Within r²SCAN+rVV10, a supported Mn_4 cluster on bare TiN(111), Ti-terminated (non-reacted adsorption configuration) (remark: this method missed its lab check; the slab's magnetism may be an artefact) is found to have an energy of the heaped or upright form less the flat-lying form of 1.46 eV.
the clean distorted cubic TaN(100) surface with an adsorbed Ti_4 cluster (non-reacted adsorption configuration) was studied in RPBE (remark: the same calculation in r2SCAN+rVV10 missed its lab check; rests on an intact structure that is metastable against reacting with the surface; a soft, vacancy-free slab, unlike the real crystal), where its energy of the heaped or upright form less the flat-lying form equals 2.37 eV.
Within r²SCAN+rVV10, a 4-atom Pt cluster on Ru(0001) (unreacted with the surface) (remark: this method missed its lab check; a larger cell may hold a lower, longer shape) is found to have an energy of the heaped or upright form less the flat-lying form of 1.21 eV.
Au6 cluster adsorbed on monolayer MoS2 (non-reacted adsorption configuration) was studied in rev-vdW-DF2 (remark: the same calculation in r2SCAN+rVV10 missed its lab check; the flat form isn't level), where its energy of the heaped or upright form less the flat-lying form equals -0.14 eV.
Mo_2 on α-cristobalite SiO2(101) with 4.9 F/nm² (non-reacted adsorption configuration) was studied in r²SCAN+rVV10 (remark: this method missed its lab check), where its energy of the heaped or upright form less the flat-lying form equals 0.12 eV.
Within PBEsol, a supported cluster of 3 copper atoms on bare β-Mo2N(001) (non-reacted adsorption configuration) (remark: the same calculation in r2SCAN+rVV10 missed its lab check; a much lower form may have been missed) is found to have an energy of the heaped or upright form less the flat-lying form of 2.42 eV.
Within rev-vdW-DF2, Ti_5 cluster on the clean α-Al2O3(0001) surface (non-reacted adsorption configuration) (remark: the same calculation in r2SCAN+rVV10 missed its lab check; a much lower form may have been missed) is found to have an energy of the heaped or upright form less the flat-lying form of 1.02 eV.
Within rev-vdW-DF2, Pd_3 on Si(111) terminated with 1 ML CH3, counted as one CH3 per top Si atom (non-reacted adsorption configuration) (remark: the same calculation in r2SCAN+rVV10 missed its lab check; may include a change of the surface itself; a lower flat form between the capping groups may have been missed; rests on an intact structure that is metastable against reacting with the surface; the flat form may be barely stable, or a saddle) is found to have an energy of the heaped or upright form less the flat-lying form of -0.94 eV.
Within rev-vdW-DF2, a 4-atom Cu cluster on monolayer WSe2 (unreacted with the surface) (remark: the same calculation in r2SCAN+rVV10 missed its lab check) is found to have an energy of the heaped or upright form less the flat-lying form of -0.04 eV.
a 2-atom Sb cluster on bare monoclinic HfO2(-111) (unreacted with the surface) was studied in PBEsol (remark: the same calculation in r2SCAN+rVV10 missed its lab check; the heaped form may be barely stable, or a saddle), where its energy of the heaped or upright form less the flat-lying form equals 0.81 eV.
Co_4 cluster adsorbed on Cu(100) (non-reacted adsorption configuration) was studied in RPBE (remark: the same calculation in r2SCAN+rVV10 missed its lab check), where its energy of the heaped or upright form less the flat-lying form equals 0.81 eV.
a supported Pt_3 cluster on bare WC(0001), W-terminated (non-reacted adsorption configuration) was studied in r²SCAN+rVV10 (remark: this method missed its lab check), where its energy of the heaped or upright form less the flat-lying form equals 2.64 eV.